rVV10 predicts that ordered GaTe0.25Se0.75 (Pm) has a formation energy of -0.49 eV per atom.
r2SCAN+D3(BJ) predicts that CsLiZnSe2 (I-4m2) has a hole mass (harmonic mean over directions) of 0.624 m_e.